When the (100) surface of PdAuCu2Sn2 in I4mm (8.0 Å film) is calculated with PET-OMAD-S (machine-learned potential), the surface energy per unit area is 1.0 J/m2. When the (001) surface of orthorhombic NiGe in Pnma (11.5 Å film) is calculated with PBEsol, the surface energy per unit area is 1.7 J/m2. We ran PBEsol on the (001) surface plane of orthorhombic NiSi in #62 (thickness t = 5.6 Å) (remark: doubtful: it includes the strain energy of another functional's geometry) and found that its surface energy per unit area is 2.1 J/m2. We ran PBE+rVV10L on the (010) surface plane of ZrTiSi4 in #59 (thickness t = 3.6 Å) (remark: doubtful: it includes the strain energy of another functional's geometry) and found that its surface energy per unit area is 1.8 J/m2. We ran PBE on the (110) surface plane of rock salt HfN (thickness t = 9.5 Å) (remark: doubtful: it includes the strain energy of another functional's geometry) and found that its surface energy per unit area is 2.6 J/m2. When the (11-20) surface plane of CuPt-ordered InGaSb2 (thickness t = 8.9 Å) is calculated with PBEsol, the surface energy per unit area is 0.5 J/m2. We ran PET-OMat-S (machine-learned potential) on the (001) surface plane of Ru2Al3 in #139 (thickness t = 21.5 Å) and found that its surface energy per unit area is 1.2 J/m2. We ran PBEsol on the (11-20) surface plane of TaSiC2 in #156 (thickness t = 9.6 Å) and found that its surface energy per unit area is 2.1 J/m2. We ran r2SCAN on the (100) surface plane of α-Nb2C in #62 (thickness t = 5.4 Å) and found that its surface energy per unit area is 3.2 J/m2. As measured, SiO2 (quartz, P3121) has a mean surface energy of 0.78 J/m² (powder). We ran SevenNet-l3i5+D3(BJ) (machine-learned potential) on the (0001) surface plane of quartz (SiO2) in #154 (thickness t = 12.7 Å) and found that its surface energy per unit area is 2.4 J/m2. We ran PET-OMAD-S (machine-learned potential) on the (001) surface plane of AgCu2Sn in #63 (thickness t = 4.4 Å) and found that its surface energy per unit area is 0.9 J/m2. When the (101) surface plane of β-BaZn2As2 in #139 (thickness t = 3.9 Å) is calculated with PBEsol, the surface energy per unit area is 0.6 J/m2. We ran PET-OMat-S (machine-learned potential) on the (010) surface plane of VWSi4 in #65 (thickness t = 11.7 Å) and found that its surface energy per unit area is 2.2 J/m2. We ran PW91 on the (10-10) surface of LiAg in P63/mmc (10.2 Å film) and found that its surface energy per unit area is 0.8 J/m2. When ZrO2 (monoclinic, P21/c) is measured, the mean surface energy is 1.9 J/m² (surface enthalpy, derived from calorimetric data). We ran r2SCAN on the (010) surface plane of monoclinic ZrO2 in #14 (thickness t = 5.2 Å) (remark: doubtful: it includes the strain energy of another functional's geometry) and found that its surface energy per unit area is 2.5 J/m2. We ran PBEsol on the (001) surface plane of monoclinic LaTaO4 (thickness t = 3.8 Å) (remark: doubtful: it includes the strain energy of another functional's geometry) and found that its surface energy per unit area is 0.9 J/m2. We ran PBEsol on the (001) surface plane of PdNiSi2 in #11 (thickness t = 17.5 Å) and found that its surface energy per unit area is 1.9 J/m2. When the (010) surface of WMo in Cmmm (9.0 Å film) is calculated with LDA, the surface energy per unit area is 3.4 J/m2. We ran r2SCAN on the (100) surface plane of chalcostibite CuSbS2 (thickness t = 9.0 Å) and found that its surface energy per unit area is 0.5 J/m2. We ran PBE on the (010) surface plane of TaIrSi in #62 (thickness t = 3.8 Å) and found that its surface energy per unit area is 2.5 J/m2. When the (100) surface plane of Al6P3As2Sb in #5 (thickness t = 6.0 Å) is calculated with PBE (remark: doubtful: it includes the strain energy of another functional's geometry), the surface energy per unit area is 0.8 J/m2. We ran SevenNet-l3i5+D3(BJ) (machine-learned potential) on the (11-20) surface plane of LiNbO3-type MgSiO3 (thickness t = 7.3 Å) and found that its surface energy per unit area is 1.5 J/m2. When the (100) surface of TiW3 in C2/m (8.9 Å film) is calculated with LDA (remark: doubtful: it includes the strain energy of another functional's geometry), the surface energy per unit area is 3.5 J/m2. When the (100) surface plane of LuNi2B2C in #139 (thickness t = 6.9 Å) is calculated with r2SCAN (remark: doubtful: it includes the strain energy of another functional's geometry), the surface energy per unit area is 2.5 J/m2.